r²SCAN+rVV10 predicts that a slab model of the monoclinic ZrO₂ (010) surface (P21/c, free-standing, 6 cation layers) (2 HCl adsorbed on each surface per 27 Å² cell) (remark: not checked against measurements; sensitive to the arrangement of H) has an unsigned vacuum potential jump ΔV_vac between opposite faces of 0.00 eV and an ionization energy shift with respect to the bare film (referenced to the bulk band edge, average of both faces) of 0.45 eV.